Computed values

a-InGaZnO$_4$ at a low density of 5.24 g/cm³, Zn atom (bonded to 3 O; to 4 O without the defect; 2.59 Å from the defect) at an O vacancy holding two H (charge +2; as one H on metal and a hydroxyl; the missing O was bonded to 2 Ga and 1 Zn; nearest metals Ga at 1.9 Å, Ga at 1.9 Å, Zn at 2.6 Å, In at 3.6 Å and Ga at 3.8 Å); HSE06 on r2SCAN geometries (remark: such values missed their lab check; a learned potential made the glass); quadrupole coupling C_Q of ⁶⁷Zn 53.9 MHz